Calculations on Pt6Y2B (P-3m1, No. 164) with r2SCAN yield a unscreened plasma energy of free electrons of 3.48 eV, a least unscreened plasma energy over polarisations of 2.54 eV, a lowest plasmon of 12.64 eV, an interband onset of 0.32 eV, a sunlight absorbed by an opaque piece of 46 % and a daylight through a 10 nm film of 22 %.